AgLiSe [F-43m, No. 216] was studied in PET-OMat-S (machine-learned potential), where its Hill-averaged shear modulus GH equals 9.65 GPa, its Young's modulus (Voigt–Reuss–Hill average) equals 27.13 GPa, its elastic tensor component C11 equals 57.83 GPa, its elastic tensor component C12 equals 42.88 GPa and its elastic tensor component C44 equals 11.45 GPa. Within PET-OMat-S (machine-learned potential), TaNbP2 [Imm2] is found to have a Hill-averaged shear modulus GH of 111.5 GPa and a Young's modulus (Voigt–Reuss–Hill average) of 281.6 GPa. Co4Ni2PtCu5 [Pmm2] was studied in EAM (force field), where its Hill-averaged shear modulus GH equals 60.12 GPa, its Young's modulus (Voigt–Reuss–Hill average) equals 159.8 GPa, its highest Γ-point phonon frequency of the simulation cell equals 298.4 cm⁻¹, its ΔE_mix vs. Pmm2 Co4Ni3Cu5 and Pmm2 Co4Pt3Cu5 equals -7.597 meV atom⁻¹, its VRH Poisson's ratio equals 0.329 and its polycrystalline P-wave velocity equals 4.757 km s⁻¹. Within MACE-MPA-0 (machine-learned potential), Cs3Rb3Au2Ge8 [Pmm2, No. 25] is found to have a Hill-averaged shear modulus GH of 8.55 GPa, a Young's modulus (Voigt–Reuss–Hill average) of 22.08 GPa, a highest Γ-point phonon frequency of the simulation cell of 232.7 cm⁻¹, a ΔE_mix vs. Pmmn Rb3AuGe4 and Pmmn Cs3AuGe4 of 5.457 meV atom⁻¹, a VRH Poisson's ratio of 0.291 and a polycrystalline P-wave velocity of 2.491 km s⁻¹.